Simulation summary

- BaPtAs2 in Cmcm, r2SCAN structure, axes c < a < b: r²SCAN average Fermi velocity 6.99 ×10⁵ m/s
- (In, Ta) co-doped SrTiO3 perovskite (1 In and 1 Ta on Ti sites per 8 f.u.), lowest-energy configuration found, zero stress, space group P1, pseudocubic axes with a ≤ b ≤ c: r2SCAN+rVV10 (remark: not checked against measurements; functionals give different space groups; omits the quantum motion that keeps real SrTiO3 non-polar; includes local shifts around the defects) mean Ti polar displacement along the a axis 0.022 Å, average polar displacement of Ti along b 0.028 Å, average polar displacement of Ti along c 0.102 Å
- ZnO, vacancy–Cu complex (v_Zn–Cu_Zn), charge 0, spin 3/2, about C1 symmetry, nucleus: Cu with 4 O at 1.82 to 1.94 Å, part of the defect and with the most spin: HSE (remark: not checked against measurements; sensitive to the k-mesh; rough, as it's sensitive to the k-mesh) ⁶³Cu quadrupole coupling constant CQ 68.2 MHz, asymmetry of the EFG tensor 0.63
- a free-standing (110) film of 3 cation layers cut from rutile (P42/mnm) GeO2, bare: r2SCAN+rVV10 (remark: the same calculation in HSE06 missed its lab check; the k-mesh can miss a band edge) depth of the bulk valence band maximum below the average of the two surface vacuum levels 8.49 eV
- NH3* dissociation to NH2* + H* on C6H6/Mo(110) with 1.7 C6H6 species/nm², cell cross-section 1.75 nm^2: r2SCAN+rVV10//rev-vdW-DF2 (remark: the same calculation in rev-vdW-DF2 missed its lab check on clean surfaces' barriers) energy barrier for the surface reaction from the adsorbed initial state 0.66 eV, reverse barrier referenced to the products adsorbed separately 1.79 eV
- amorphous Al2O3 with 7.2 OH per 100 Å² of surface, reaction MoO2Br2 → MoO2Br* + Br* at a full inhibitor layer of bis(dimethylamino)dimethylsilane (bound by SiMe2(NMe2)2 + H* → SiC4H12N* + C2H7N; 1.8 per nm²), less one molecule per cell,, 1.11 nm² supercell, gas pressure 10 Pa: transition-state theory on r2SCAN+rVV10 (remark: not checked against measurements; one patch of a glass that a learned potential made; the product can fall back, so it assumes a further step that takes 1 s; the slab has a lower form; with estimated vibrations) log₁₀ of the net reaction rate per surface site (s⁻¹) at 250 °C, side reactions ignored -3.5, log₁₀ of the net reaction rate per surface site (s⁻¹) at 400 °C, side reactions ignored -5.4, log₁₀ of the net reaction rate per surface site (s⁻¹) at 550 °C, side reactions ignored -7.0
- BaCu2P4 in Fddd, r²SCAN geometry, a < b < c setting: GGA-PBEsol average Fermi velocity 3.88 ×10⁵ m/s
- an intermediate of the gas-phase ligand exchange Pt(MeCp)(CH3)3 + AlCl3 → Pt(CH3)3Cl + Al(MeCp)Cl2, singlet, with both the old and the new bonds: ωB97M-V//ωB97X-D3(BJ) (remark: not checked against measurements) enthalpy at 298 K with respect to the infinitely separated reactants -88.9 kJ/mol
- SiHBr2 adsorbed on Si-terminated hexagonal MoSi2(10-11): r2SCAN+rVV10//rev-vdW-DF2 (remark: the same calculation in rev-vdW-DF2 missed its lab check; the surface itself rearranges; some starts fell apart, so it may be short-lived) ΔEf (vs. HBr(g), SiH4(g), H2(g)) -2.59 eV
- IrAl in Pm-3m, migration of the S interstitial: r2SCAN + harmonic transition-state theory (remark: not checked against measurements; the real crystal is probably full of vacancies, unlike this ideal one; the small cell strains the interstitial, raising its energy; the small cell strains the saddle, raising its energy; most of the impurity would be trapped at vacancies, so a measured diffusivity would be lower) log₁₀ D (D in m²/s) at 100 °C -17.5, log₁₀ D (D in m²/s) at 400 °C -12.9, log₁₀ D (D in m²/s) at 800 °C -10.8, Arrhenius activation energy Ea of diffusion at 400 °C 0.77 eV, common logarithm of the diffusion frequency factor D₀ in m²/s at 400 °C -7.2
- wurtzite GaN alloyed with Gd at 33.3% of the cation sites, unstressed single-domain crystal, disorder represented by a single Ga32Gd16N48 quasirandom cell: HSE (remark: the same calculation in r2SCAN+rVV10 missed its lab check) d33 piezoelectric coefficient 13.1 pm/V, d31 piezoelectric coefficient -6.0 pm/V, d15 piezoelectric coefficient -5.6 pm/V, effective thin-film piezoelectric constant d33,f, clamped in plane, along c 6.99 pm/V
- SiGe (F-43m) with Tl on 3.12% of the Ge sites (7.3×10²⁰ cm⁻³), ordered alloy, periodic array of neutral dopants, at the undoped r2SCAN lattice, no spin-orbit coupling: HSE06 on r2SCAN geometries (remark: this method missed its lab check) computed bandgap shift of the undoped host with the same number of holes and a uniform compensating background -0.006 eV, m*h,opt of the undoped host at matched carrier density with jellium compensation 0.321 m0, unscreened Drude plasma frequency of the pure host with equivalent jellium-compensated hole doping 1.77 eV
- gaseous Ru(EtCp)Et(CO)2, name: dicarbonyl(ethyl)(ethylcyclopentadienyl)ruthenium: ωB97M-V//ωB97X-D3(BJ) (remark: not checked against measurements) first vertical ionization energy 7.99 eV, adiabatic ionisation energy 7.45 eV, adiabatic electron affinity 0.11 eV, vertical detachment energy of the anion 0.99 eV
- amorphous In-Ga-Zn-O (In:Ga:Zn = 4:1:1), In atom (bonded to 5 O; 3.53 Å from the defect) at an O vacancy holding one H (charge +1; as H on metal; the missing O was bonded to 2 In and 1 Ga; nearest metals In at 2.0 Å, In at 2.2 Å, Ga at 2.9 Å, In at 3.3 Å and In at 3.9 Å): r²SCAN (remark: such values missed their lab check, which had only other elements; a learned potential made the glass; includes a lasting rearrangement of the glass) indium-115 quadrupolar coupling C_Q 255 MHz, asymmetry ηQ of the quadrupole coupling tensor 0.71
- a single O adatom on bare β-Si3N4(0001): rev-vdW-DF2 (remark: the same calculation in r2SCAN+rVV10 missed its lab check on barriers; the surface is metastable, as it has a lower form) activation energy for adatom hopping along the easiest direction 1.373 eV
- InAs in F-43m, shear displacement of 1/2[1-10] across the (111) slip plane, shuffle set, free-electron concentration of 2×10²⁰ cm⁻³: HSE06 on r2SCAN geometries (remark: not checked against measurements; the cell has little or no gap) γ_usf with in-plane atomic positions held fixed and relaxation along the plane normal 883 mJ/m²
- amorphous TiO2 with 4.1 OH per 100 Å² of surface, reaction O-H* + Ru(EtCp)2 → O-Ru(EtCp)* + EtCpH (Ru(EtCp)2 = bis(ethylcyclopentadienyl)ruthenium) at a full inhibitor layer of pyridine (bound by pyridine + H* → C5H6N*; 1.4 per nm²), simulation cell cross-section 1.46 nm²: r2SCAN+rVV10 (remark: one patch of a glass that a learned potential made; the reference layer relaxed to a lower form) Bader charge of the reacting O atom at the transition state -1.10 e, Bader charge of the reacting H atom at the transition state 0.41 e, Bader charge of the reacting Ru atom at the transition state 0.82 e, Bader charge of the reacting C atom at the transition state -0.18 e
- bare (110) face of RuAl, surface Ru atom (bonded to 6 Al and 4 Ru; level with the surface's top heavy atom; one of 8 alike): r2SCAN on r2SCAN+rVV10 geometries ground-state Bader charge of Ru -1.76 e, QTAIM charge of Ru in the presence of the core hole, including the hole's charge -1.59 e
- Ge, substitutional S dopant, electrically neutral, 1x10^20 defects/cc: HSE06 (partly with r2SCAN force constants) + T-matrix and Boltzmann transport (remark: the same calculation in r2SCAN missed its lab check; rough, as its electronic state depends on the k-points; the force constants are rough) decrease in the lattice contribution to the thermal conductivity at 300 K 48 %, additional thermal resistivity at 300 K 14 m K/kW
- 5-layer stack of GaS in AbbA BccB AbbA BccB AbbA stacking, registry given bottom first, anions in caps: rev-vdW-DF2 with spin-orbit coupling (remark: not checked against measurements) valence-band maximum (VBM) energy referenced to the upper vacuum level, at a fraction 0.07 of the path from Γ to K -5.862 eV, VBM weight on layer 1 from the bottom 8 %, VBM weight on layer 2 from the bottom 25 %, VBM weight on layer 3 from the bottom 33 %, VBM weight on layer 4 from the bottom 25 %, VBM weight on layer 5 from the bottom 8 %
- amorphous InGaZnO4, O atom (bonded to 2 In and 1 Zn; 3.18 Å from the defect) at interstitial H (charge -1; as a hydroxyl; nearest metals Zn at 2.4 Å, Ga at 2.7 Å, In at 2.8 Å, In at 2.9 Å and Zn at 3.3 Å): LAK on r2SCAN geometries (remark: such values missed their lab check; a learned potential made the glass; metals trap two of the electrons, and in HSE06 such forms are almost never as stable as charge +1; includes a lasting rearrangement of the glass) C_Q(¹⁷O) 4.31 MHz
- 4-formula-unit SrTiO3 perovskite supercell with 1 Na substituted for Sr and 1 F for O, most stable configuration found, fully relaxed cell, monoclinic Cm, pseudocubic a ≤ b ≤ c, monodomain, constant strain, T = 0 K: GGA-PBEsol (remark: the same calculation in r2SCAN+rVV10 missed its lab check; a very soft mode makes the permittivity uncertain along one axis; functionals disagree over twofold along one direction; the cell is polar, so this may be a frozen ferroelectric's response; its symmetry isn't settled; omits the quantum motion that keeps real SrTiO3 non-polar) mean static dielectric constant ε0 194, static κ along the a axis 106, static dielectric tensor component εbb 423, static permittivity εc 53.3
- reaction Ti(CH3CH(CH3)O)2* + H* → Ti(CH3CH(CH3)O)* + CH3CH(CH3)OH* on Al-terminated Al3Ti(110): RPBE//rev-vdW-DF2 (remark: the saddle is only one stage's, and another may be higher; DFT didn't follow the whole path) activation energy relative to the separately adsorbed reactants 1.83 eV
- one Li atom on free-standing monolayer 1H-WS2 with two S vacancies, one in each face and as close as they can be, at the transition state for passing through: r2SCAN+rVV10 (remark: the path crosses beside the opening) distortion energy of the sheet 2.45 eV